DFT results

La2LuAlO6 [R-3] / r²SCAN (remark: doubtful) / me*: 3.42 m0
LuIn3GaN5 [R3m] / SOGGA (remark: doubtful: the gap is so narrow that the bands may be inverted) / me*: 0.06 m0
LiGaS2 [I-42d] / TASK / me*: 0.64 m0
RbInO2 [No. 160] / HSEsol / me*: 0.29 m0
Cs2AlCl5 [No. 107] / AM05 / me*: 0.56 m0
Cs2AuI [Cmcm] / GGA-PBEsol / me*: 0.71 m0
NbPtGa [No. 216] / HSE / me*: 0.18 m0
LiTaO2 [No. 194] / r²SCAN (remark: doubtful) / me*: 1.63 m0
In3YSb2S6 [No. 8] / rMS-RPBEl (remark: doubtful) / me*: 0.43 m0
KBiZr2O6 [P4mm] / HSE / me*: 1.35 m0
RbKO [F-43m] / r²SCAN / me*: 0.39 m0
Rb2SrSn2Se4 [No. 12] / LDA / me*: 0.29 m0
MgZnGeSiP4 [I-4] / GGA-PBEsol / me*: 0.45 m0
LaMgAsO [No. 129] / r²SCAN / me*: 0.43 m0
LiYS2 [P-3m1] / GGA-PBEsol / me*: 0.55 m0
K2GeF6 [Fm-3m] / GGA-PBEsol / me*: 0.68 m0
BaGa2Se4 [I4/m] / r²SCAN / me*: 0.71 m0
W2CrS4Se2 [No. 156] / optB88-vdW / me*: 1.51 m0
K3Ta2BiO9 [No. 164] / GGA-PBEsol / me*: 0.45 m0
LiInSe2 [No. 115] / r²SCAN / me*: 0.19 m0
Ba2AuP [No. 166] / GGA-PBEsol / me*: 0.25 m0
MgHgO2 [C2/c] / OFR2 / me*: 0.46 m0
In3Ga4NAs6 [Cm] / HISS / me*: 0.06 m0
CaInCrF6 [No. 149] / r²SCAN / me*: 1.98 m0